DFT results

[r2SCAN] ScAlIrO6 (space group P-31c), at 300 K: cubic anharmonic force as a percentage of the harmonic force at classical thermal displacements = 14, four-phonon share of heat-carrying phonon scattering in per cent = 2, percentage contribution of tunneling to thermal conductivity = 2
[r²SCAN+U] Ru₂NiSr₆O₁₂ (space group #12), T = 300 K: cubic anharmonic force as a percentage of the harmonic force at classical thermal displacements = 15, four-phonon share of heat-carrying phonon scattering in per cent = 15
[r2SCAN] Heusler MnCo₂Si (space group #225), T = 600 K: cubic anharmonic force as a percentage of the harmonic force at classical thermal displacements = 18, four-phonon share of heat-carrying phonon scattering in per cent = 15, percentage contribution of tunneling to thermal conductivity = 2
[r2SCAN] gadolinium orthoborate (space group #15), T = 300 K: cubic anharmonic force as a percentage of the harmonic force at classical thermal displacements = 12, four-phonon share of heat-carrying phonon scattering in per cent = 4, percentage contribution of tunneling to thermal conductivity = 5
[r2SCAN] Pd2Al (space group Pnma), at 300 K: cubic anharmonic force as a percentage of the harmonic force at classical thermal displacements = 19, four-phonon share of heat-carrying phonon scattering in per cent = 9, percentage contribution of tunneling to thermal conductivity = 6
[r2SCAN] rutile zinc(II) fluoride (space group #136), T = 300 K: cubic anharmonic force as a percentage of the harmonic force at classical thermal displacements = 21, four-phonon share of heat-carrying phonon scattering in per cent = 12, percentage contribution of tunneling to thermal conductivity = 5
[r²SCAN+rVV10] VRbCsS₃ (space group #12), T = 300 K: cubic anharmonic force as a percentage of the harmonic force at classical thermal displacements = 19, four-phonon share of heat-carrying phonon scattering in per cent = 14, percentage contribution of tunneling to thermal conductivity = 14
[r2SCAN] UPr₃O₆Cl₃ (space group #176), T = 300 K: cubic anharmonic force as a percentage of the harmonic force at classical thermal displacements = 14, four-phonon share of heat-carrying phonon scattering in per cent = 7, percentage contribution of tunneling to thermal conductivity = 20